Calculated properties

* molybdenum adatom on the silicon-terminated (101) face of MoSi2 in the C11b structure, ideal cut, lowest-energy termination: PBEsol (remark: the same calculation in r2SCAN missed its lab check on pure metals' adatoms; a lower path may exist; this ideal face wouldn't be stable in equilibrium; may not be converged with the cell's size) activation energy for diffusion perpendicular to [010] (formation + migration), stoichiometric crystal at 300 °C 3.73 eV
* tetragonal tantalum trialuminide (TaAl3) (I4/mmm), D022 structure, under a constant hydrostatic tension of 2 GPa: PBEsol lattice parameter along the a axis 3.849 Å, c lattice constant 8.547 Å
* (101) surface of α-cristobalite SiO2 with 4.9 Q³ silanols/nm², band of the symmetric C-H stretch of CH3 bonded to C (2 modes per cell) at the reacting site after the step O-SiMe3* + AlMe2(OiPr) → O-AlMe(OiPr)* + SiMe4 (earlier: SiMe3(NMe2) binds at O-H and loses NMe2 as HNMe2), 1.6 nm² cell: rev-vdW-DF2 (remark: the product may have lower forms) average interatomic distance in the bonds that stretch 1.102 Å
* beta-Si3N4 (P63/m), interstitial Rh, charge +2, spin 1/2, about Ci symmetry, nucleus: Si with 4 N at 1.72 to 1.76 Å, 3.5 Å from the atom with the most spin, mean of 2 alike: HSE06 N↑ − N↓ in the atom's Voronoi cell 0.002 electrons, integrated d spin density inside the atomic PAW sphere 0.001 electrons
* Si3H8* → SiH3SiH2SiH2* + H* step on a NiSi(111) slab with Ni/Si termination and 1.3 iPr-amd per nm² already adsorbed, 1.54 nm² cell, iPr-amd: N,N'-diisopropylacetamidinate: harmonic transition-state theory on optB88-vdW//rev-vdW-DF2 (remark: the same calculation in rev-vdW-DF2 missed its lab check on clean surfaces' barriers; getting through the layer probably has a higher barrier) log10 of the reverse reaction rate per site in s⁻¹ at unit coverages and 300 °C 2.6, log10 of the reactive sticking coefficient at 300 °C, neglecting site blocking by the layer -0.9
* monoclinic hafnia (P2_1/c), Ti dopant on a Hf site paired with N in an interstitial position, charge 0, spin 1/2, about C1 symmetry, nucleus: O with 1 Ti at 2.04 Å and 2 Hf at 2.04 Å, 2.61 Å from the atom with the most spin: HSE06 (remark: this charge is never the stable one; the sign means little, as η is near 1) nuclear quadrupole coupling constant of ¹⁷O -1.38 MHz, EFG asymmetry parameter η 0.94
* Ir(cyclo[CH2CH2CHCHCH2CHCHCH])(EtCp)* on Ir(100): rev-vdW-DF2 (remark: an adsorbate's ring lies on the surface, and has nearly left its metal) net Bader charge of the adsorbate -0.10 e, Δφ on adsorption at 1.86 nm² per adsorbate -1.23 eV, largest harmonic frequency of the adsorbed species 3035 cm^-1
* P diffusion along the coincidence interface of Cu(111) with Si-terminated 3C-SiC(111), matched at 13:9 surface cells, rotated by 13.9°, SiC strained by -1.4% and -1.4%: r2SCAN (remark: this method missed its lab check; an idealized interface; may depend on the cell's width) activation energy for migration of the P interstitial or interstitialcy along [-101] 0.73 eV, activation energy for migration of the P interstitial or interstitialcy along [1-21] 0.73 eV
* gas-phase reaction MoH2Cp2 + Si(NH2)4 → MoH(NHSi(NH2)3)Cp2 + H2, second reactant: a molecular model of an amino group; surface modeled: silicon nitride: transition-state theory with Eckart tunneling on PW6B95-D3(BJ)//ωB97X-D3(BJ) (remark: not checked against measurements) log10 k at 100 °C (high-pressure limit, k in cm³ molecule⁻¹ s⁻¹) -53.9, log10 k at 200 °C (high-pressure limit, k in cm³ molecule⁻¹ s⁻¹) -45.7, log10 k at 300 °C (high-pressure limit, k in cm³ molecule⁻¹ s⁻¹) -40.3, log10 k at 400 °C (high-pressure limit, k in cm³ molecule⁻¹ s⁻¹) -36.5
* reaction Mo((CH3)3CN)2Cl2(g) + 3/2 CH3OH(g) → Mo(s) + 2 CH3C(CH3)NH(g) + 3/2 CO(g) + 2 CH4(g) + 2 HCl(g): ωB97M-V with measured sublimation enthalpies (remark: this method missed its lab check) ΔH(298 K) of reaction 0.87 eV
* bare zinc-blende ZnS(110), C atom (bonded to 3 H and Si; one of 3 alike) of intact adsorbed SiMe3(NMe2), coverage 0.82 per nm²: r²SCAN ΔSCF on r²SCAN+rVV10 geometries (remark: not checked against measurements) ΔEB(C 1s) relative to C bound to one Si and 3 H in gaseous (CH3)3SiN(CH3)2 0.10 eV, initial-state C 1s CLS (ref.: C bonded to 3 H and Si in gas-phase DMATMS) 1.15 eV, final-state term of ΔEB(C 1s) relative to C bonded to 3 H and Si in gaseous (CH3)3SiN(CH3)2 -1.05 eV
* silicon native-oxide cluster Si(OSiH3)2(SiH3)-H: Si-H cleavage by aqueous OH⁻ with N(CH3)4⁺, 3 further explicit waters, etchant at 1 mol/L, its parts already together, associative path: ωB97M-V/C-PCM//B3LYP-D4 (remark: this method missed its lab check; the change with temperature is unreliable) log10 of the Eyring rate constant per bond (s⁻¹) at 80 °C and 1 M preassociated etchant 7.2
* amorphous In-Zn-O with In:Zn = 1:3, O atom (bonded to 4 Zn; 2.85 Å from the defect) at interstitial H (charge +1; as a hydroxyl; nearest metals Zn at 2.3 Å, In at 2.5 Å, In at 2.5 Å, In at 2.7 Å and In at 2.8 Å): LAK on r²SCAN geometries (remark: such values missed their lab check; a learned potential made the glass) ¹⁷O C_Q -1.43 MHz
* the aqueous cleavage of the Si-N bond of SiF3-N(CH3)2 (a cluster model of SiCN) by acid hydrolysis with H3O⁺, 3 further explicit waters, etchant at 1 mol/L, associative path: ωB97M-V/C-PCM//B3LYP-D4 (remark: this method missed its lab check; ωB97M-V's Si-N barriers are far below those from measured etch rates) Δ‡G at 25 °C (greatest increase from the reactants or any preceding local minimum, counting those off the path) 63.1 kJ mol⁻¹, decadic logarithm of the Eyring–Polanyi rate per bond in s⁻¹ at 25 °C with etchant at 1 mol dm⁻³ 1.7
* 4H-SiC(000-1) with a full H monolayer on the surface C atoms, after 1.0 nm⁻² of the H have been replaced by Cl, 0.98 nm² cell: r²SCAN+rVV10 (remark: on the hexagonally stacked one of this polytype's two terraces) q_Cl from Bader charge analysis, averaged over added Cl with 1 C in the first coordination shell -0.34 e, average Cl–C bond length of added Cl bonded to 1 C 1.838 Å
* gaseous AlCl(NiPr2), name: chloro(diisopropylamido)aluminium: binary-encounter-Bethe (BEB) theory on Hartree-Fock orbitals with an ωB97M-V threshold (remark: this method missed its lab check) maximum total electron-impact ionization cross section 23.7 Å²
* reaction of H3PO4 with the zirconium silicate model compound ZrF3-OSi(OH)3 to break the Zr–O bond under aqueous conditions, 3 further explicit waters, etchant at 1 mol/L, a path on which the metal first binds the new group: LC-ωPBE-D3(BJ)/SMD//B3LYP-D4 (remark: this method missed its lab check; the change with temperature is unreliable; the metal has fewer neighbors than in many solids, so may react far more easily than its film; the metal may hold too few waters; ωB97M-V's barriers on metals are below measured ones; forms with a further bridge, which can be much lower, were left out) decadic logarithm of the Eyring–Polanyi rate per bond in s⁻¹ at 80 °C with etchant at 1 mol dm⁻³ 8.3, decadic logarithm of the Eyring–Polanyi rate per bond in s⁻¹ at 160 °C with etchant at 1 mol dm⁻³ 9.2
* AlH3(N(CH3)3) adsorbed on Al-terminated θ-CuAl2(001) precovered with 0.5 iPr-amd per nm², 1.83 nm² cell, iPr-amd: N,N'-diisopropylacetamidinate: RPBE//rev-vdW-DF2 (remark: the same calculation in rev-vdW-DF2 missed its lab check on clean surfaces; the clean surface's cell may differ in width) shift in adsorption energy vs. the clean surface (positive if weaker) 0.18 eV
* a Si vacancy near the interface of SiO2 on Si(111), 0.9 Å into the Si from interface 1, at a site bonded to 1 O + 3 Si, Fermi level at the VBM of Si, against Si: HISS (remark: one site in one model; includes a wider rearrangement of the stack; its rebonding leaves an atom further out short of a bond; a broken-symmetry spin state; not checked against measurements) formation energy of the 0 charge state 3.47 eV
* cleavage of the Si–C bond in SiF3-C(SiH3)3 (model cluster for SiC or SiCO) by aqueous HF2⁻, 3 further explicit waters, etchant at 1 mol/L, associative path: PBE0-D3(BJ)/SMD//B3LYP-D4 (remark: this method missed its lab check; rough, as its top isn't a saddle) Gibbs free energy barrier at 25 °C (largest rise from the reactants or any preceding minimum) 85.3 kJ mol⁻¹, decadic logarithm of the Eyring–Polanyi rate per bond in s⁻¹ at 25 °C with etchant at 1 mol dm⁻³ -2.1
* tetragonal ordered Ga0.5Al0.5Sb (P-4m2), Cd dopant on a Ga site, an ordered alloy: DD-RSH-CAM (remark: spin-orbit coupling matters here, and is left out; may be too deep; this method missed its lab check) trap level Et − Ev (-/0) 0.22 eV, trap depth Ec − Et (-/0) 0.94 eV
* initially clean Cu(100) after adsorption of 1.0 F atoms per nm², reaction 1/2 F2(g) → F(surface), 1.01 nm² cell: RPBE//r²SCAN+rVV10 (remark: r2SCAN+rVV10 missed its lab check) cumulative average reaction energy up to this coverage, starting from zero -2.67 eV
* freestanding 2H-phase WS2 monolayer with one W atom replaced by Ti under 2% in-plane biaxial tension: HSE06 (remark: such sites, shapes and spins missed their lab check) total spin moment, charge state +1 1 μ_B, shortest Ti–S bond length, charge state +1 2.43 Å, Bader charge of the Ti atom in charge state +1 1.75 e, shortest Ti–S bond length, charge state 0 2.43 Å, Bader charge of the Ti atom in charge state 0 1.73 e, total spin moment, charge state -1 1 μ_B
* AlSb (F-43m) with Si on 6.25% of the Sb sites (1.1×10²¹ cm⁻³), periodic array of neutral dopants, at the undoped r2SCAN+rVV10 lattice, no spin-orbit coupling: r2SCAN (remark: not checked against measurements) zone-folding-corrected Fermi velocity ratio vF(doped)/vF(undoped band) 0.99, spectral weight retained by the unfolded band at EF 97 %, Si-projected weight of the band at EF 4.7 %, Fermi-surface band character from the original atom on the dopant site, before substitution 5.4 %